DFT results

CuCo3Ni2S8 in R3m, No. 160, neutral Ni-site vacancy (V_Ni) (6-fold site), 28-atom host supercell, chemical potentials taken from the elemental phases
functional: PBEsol
formation energy: 2.62 eV

Y5Te in P4/mmm, No. 123
functional: r2SCAN
lattice constant a: 3.888 Å
lattice constant c: 12.29 Å